crystal	space group	case	theory	remark	result
ScNbBi	#69	-	DFT (r2SCAN)	-	volume per atom 22.3 A^3/atom
Ga2TeS	-	neutral S vacancy in a sheet, 32-atom cell, from the pure elements	DFT-PBEsol	-	energy of formation 2.63 eV
In2TeSe	-	neutral Te-on-Se antisite in a sheet, 36-atom cell, from the pure elements	DFT-PBEsol	-	energy of formation 0.33 eV
elpasolite Rb₂NaCrF₆	-	(110) surface, t_film = 11.9 Å	hybrid DFT (HSE06)	-	calculated band gap 5.11 eV
La₄Y₂Sn₃N₂	#44	-	DFT-PBEsol	-	formation enthalpy -1.04 eV atom⁻¹
HgAl2S4	I-4	Si substituting for Al (site 1 of 2), 1 in 10	EV93	-	calculated maximum bandgap in the neighbourhood of the Fermi energy 2.198 eV; calculated ε(lowest unoccupied) − ε(highest occupied) 0.000 eV
Nb₆Mn₃O₁₁	#164	neutral Nbᵢ defect, 40 atoms/cell	DFT (r2SCAN)	not the ground state; doubtful: the moment doesn't fit the electron count, so bands are partly filled on this k-mesh	calculated ε(lowest unoccupied) − ε(highest occupied) 0.000 eV
Ir₃InAl₂	#123	Ag_In defect, site fraction 1/4	DFT (r2SCAN)	-	density of states N(E) averaged over approximately E_F ± 0.4 eV 0.256 states/eV per atom